Calculated properties

4H-SiC, F in an interstitial position complexed with Mg incorporated on the Si sublattice, ground-state configuration in each charge state / HSE06 (remark: the spin is unsure; not checked against measurements) / minimum principal component of the elastic dipole tensor, charge state +1, Fermi level at the valence band maximum (positive for expansion) 18.5 eV / middle eigenvalue of the elastic dipole tensor, charge state +1, EF at the valence band maximum (positive for lattice expansion) 19.5 eV / P1 in the +1 charge state for EF = Ev (elastic dipole principal values ordered P1 ≥ P2 ≥ P3, positive for dilatation of the crystal) 27.7 eV
alpha-Al2O3 in R-3c, Cl on O's site next to Si on Al's site, in its lowest form at each charge / DD-r2SCAN (remark: not checked against measurements) / minimum principal component of the elastic dipole tensor for q = 0 (positive = expansive) 23.6 eV / middle principal value of the elastic dipole tensor Pij at q = 0 (positive = expands the crystal) 31.8 eV / P1 in the 0 charge state (elastic dipole principal values ordered P1 ≥ P2 ≥ P3, positive for dilatation of the crystal) 41.7 eV